* MgSc2O4 [Fd-3m]: HSE06, on the structure from r2SCAN optical dielectric constant ε∞ calculated with HSE06 3.46
* RbCaLuCN2F4 [Pnma]: HSE06, on the structure from r2SCAN optical dielectric constant ε∞ calculated with HSE06 2.36
* KPt7C15N15 [C2]: HSE06, on the structure from r2SCAN optical dielectric constant ε∞ calculated with HSE06 3.21
* phase III KNO3: HSE06, on the structure from r2SCAN optical dielectric constant ε∞ calculated with HSE06 2.14
* NaBrCl2 [R-3m]: HSE06, on the structure from r2SCAN optical dielectric constant ε∞ calculated with HSE06 2.99
* BaNH [I4mm]: HSE06, on the structure from r2SCAN optical dielectric constant ε∞ calculated with HSE06 4.23